Simulation summary

| crystal | space group | system | method | result |
|---|---|---|---|---|
| cesium hexaiodozirconate (Cs2ZrI6) | #225 | - | HSE06@PBE | calculated band gap 2.91 eV |
| AgCuNiSn | #216 | - | PBEsol | volume 14.8 Å³ per atom |
| Li2Ga2SiGe3O12 | P1 | on the lattice of Li2Al2SiGe3O12 | PBE0 | calculated band gap 5.95 eV |
| Cs2AuMnCl6 | #164 | at 8 GPa | HSEsol | magnetic moment 0.40 μB per atom |
| AsSc3SeTe5 | - | two-dimensional crystal | PBEsol | mean distance to the nearest neighbour 2.750 Å; height between the outermost atoms 7.278 Å; lattice constant a 3.851 Å; lattice constant b 13.50 Å; mean distance from the As site to its 7 nearest neighbours 3.040 Å |
| KNaCoF5 | #12 | - | r2SCAN | largest spin moment on one atom 3.200 μB |
| MoReS2Se2 | #156 | - | PBE+D3(BJ) | lattice constant a 3.168 Å; lattice constant c 24.87 Å; density 7.748 g/cm³; mean distance to the nearest neighbour 2.452 Å |
| NiCu | #129 | - | SevenNet-0 (machine-learned potential) | formation energy 0.01 eV per atom |